Simulation summary

Formula  Case  Method  Remark  Result
a stack of pseudomorphic Ge on Si(001)  interface 2  TASK  not checked against measurements  conduction band offset (CBM of Si less that of Ge) -0.49 eV
a stack of pseudomorphic Si on Si0.75Ge0.25(001)  interface 1  r²SCAN  not checked against measurements  conduction band offset (CBM of Si less that of Si0.75Ge0.25) -0.20 eV
a stack of pseudomorphic In0.5Ga0.5P on GaAs(001)  interface 2  HSE06  the alloy is an ordered stand-in; not checked against measurements  conduction band offset (CBM of In0.5Ga0.5P less that of GaAs) 0.15 eV
1L-MoS2 on polar 1L-CuGaP2Se6  commensurate 2×2 on 1×1 cell with the polar layer strained, its dipole moment away from MoS2, contact on the side without Cu  optB86b-vdW  not checked against measurements  conduction band offset (MoS2's edge minus the polar layer's) 0.609 eV; conduction band edge of MoS2 relative to the vacuum below the polar layer -3.951 eV
In0.5Ga0.5As grown pseudomorphically on InP(001)  heterointerface 1  HSE06  the alloy is an ordered stand-in; not checked against measurements  conduction band offset (CBM of InP less that of In0.5Ga0.5As) 0.34 eV